Calculated properties

| Crystal | Space group | Case | Method | Remark | Result |
|---|---|---|---|---|---|
| Sn6Se11S | Cm, no. 8 | - | MACE-MPA-0+D3(BJ) (machine-learned potential) | - | volume 26 Å³ per atom |
| NiAgSe3 | C2/m, no. 12 | - | PBEsol+DMFT | - | largest lasting moment of a d shell in the paramagnet 0.128 μB; largest instantaneous moment of a d shell 1.073 μB; mass enhancement of the quasiparticles 1.222 |
| CoAsO4 | C2/m | sheet, 2 layers | PET-OMAD-S+D3(BJ) (machine-learned potential) | - | cleavage energy 0.5 J/m² |
| ZrS2I2 | P-1, no. 2 | Va_I^{×} defect (site 2 of 2), cell size N_atoms = 30 | evGW0@r2SCAN | - | theoretical gap between filled and empty levels 1.272 eV |
| Ba3Mg2As4 | C2/m, no. 12 | (010) surface plane, 6.8 Å thick layer | DFT (r2SCAN) | - | mean distance to the nearest neighbour 2.757 Å; distance between the film's outermost nuclei 4.956 Å; shortest distance between two atoms 2.319 Å |
| MnPd4 | I4/m, no. 87 | (110) surface plane, 12.9 Å thick layer | N12 | not the ground state | work function 4.5 eV |
| Sr2Pd4As3 | I-4m2 | (100) surface, 4.3 Å film | DFT (PBEsol) | - | work function 3.8 eV |
| MgLa2Zn4In3 | C222, no. 21 | - | DFT (r2SCAN) | - | lattice constant a 6.349 Å; lattice constant b 6.358 Å; lattice constant c 11.29 Å |
| Ga4P2AsSb | Pm, no. 6 | - | hybrid DFT (HSE06) | - | theoretical widest gap near the Fermi level 0.680 eV; theoretical gap between filled and empty levels 0.680 eV |
| SrVO3 | R-3m, no. 166 | - | DFT (r2SCAN) | doubtful: the cells may be in different spin or electronic states, so their differences needn't come from the stated change | density of states within about 0.4 eV of the Fermi level 0.348 states/eV per atom |
| La6Sb3As2Te | C2/m | neutral La vacancy (next to 3 As and 3 Sb), 36-atom cell, from the pure elements | TM | doubtful: it includes the strain energy of another functional's geometry | formation energy 5.3 eV |
| Ta4Rh | - | thin film exposing the (110) face, approx. thickness: 10 Å, orientation: {310} (parent cubic basis), substitution: V for outermost Ta | DFT (r2SCAN) | - | magnetic moment 0.6 μB per atom |
| Sc2Au2Zn3 | C2/m, no. 12 | (100) surface plane, 8.8 Å thick layer | r2SCAN+rVV10 | - | work function 3.8 eV |
| YNiAl4Ge2 | R-3m, no. 166 | - | DFT (r2SCAN) | - | volume 18 Å³ per atom |
| Sr2CoReO6 | P21/c, no. 14 | Cl_O defect (site 1 of 3), 1/24 substitution | r2SCAN+rVV10 | not the ground state; doubtful | net spin moment of the cell 11 μB; largest spin moment on one atom 2.610 μB |
| TiGeO4 | I41/a, no. 88 | - | WC | - | theoretical band gap 2.7 eV |